Computed values

[HSE06] In2Ga3As3P2 in R3m (remark: doubtful: it includes the strain energy of another functional's geometry): formation energy per atom = -0.39 eV atom⁻¹
[MS-PBEl] Ni₅Si in Cmmm, #65: formation energy per atom = -0.28 eV atom⁻¹
[HSE06] Ba₂IrAuN in P4/mmm, #123: formation energy per atom = -0.65 eV atom⁻¹
[HSE06] BaTiAs₂ in P6₃/mmc, #194: formation energy per atom = -1.05 eV atom⁻¹